Computed values

| Crystal | Space group | System | Method | Remark | Result |
|---|---|---|---|---|---|
| Re | P6_3/mmc | (10-11) surface plane, topmost Re site, optimized 1×1 slab, 16.8 Å thick, cut between layers with spacing d = 1.75 Å | r²SCAN | in r2SCAN the structure is unstable, or nearly so, even before it's strained | outward relaxation relative to the bulk-terminated position -0.07 Å; in-plane displacement from the bulk position 0.05 Å; partial charge from Bader analysis -0.09 e; nearest-neighbor Re-Re distance 2.601 Å |
| WS2 | P6_3/mmc | (0001) surface plane, 2H polytype, 25.0 Å slab, relaxed in the 1×1 cell, cut between atomic planes 3.12 Å apart, with S outermost on both sides, for the W atom 1.56 Å below the outermost atom | r2SCAN+rVV10 | - | outward relaxation relative to the bulk-terminated position 0.00 Å; in-plane displacement from the bulk position 0.00 Å; partial charge from Bader analysis 1.42 e; minimum W-S distance 2.406 Å |
| AuCu | P4/mmm | (001) surface plane, L1_0 17.9 Å slab relaxed in a (1×1) surface cell, cut across a 1.79 Å interplanar gap, Au-terminated side (opposite side Cu-terminated), surface-layer Au atom | r²SCAN | - | outward relaxation relative to the bulk-terminated position -0.02 Å; in-plane displacement from the bulk position 0.00 Å; partial charge from Bader analysis -0.22 e; minimum Au-Cu distance 2.667 Å |
| ZnTe | F-43m | (100) surface plane, Zn atom 1.47 Å below the topmost atom on the Te-terminated side of a relaxed 18.3 Å thick (1×1) slab, other side Zn-terminated, cleaved between planes 1.53 Å apart | r²SCAN | the clean faces are a reconstruction, which may need heat to form; may depend on the slab's thickness | outward relaxation relative to the bulk-terminated position 0.08 Å; in-plane displacement from the bulk position 0.00 Å; partial charge from Bader analysis 0.56 e; minimum Zn-Te distance 2.613 Å |